r2SCAN+rVV10 predicts that an I atom (bonded to Hf, and to Ta of the surface; one of 4 alike) of intact adsorbed HfI4 on bare cubic TaN(100), distorted (coverage 0.65 per nm²) (remark: the thin slab distorts; the surface is metastable, as it has a lower form) has a bond length I-Hf of 2.88 Å, a bond length I-Ta (to the surface) of 2.93 Å and a height above the adsorbate-free surface's top heavy atom of 2.2 Å.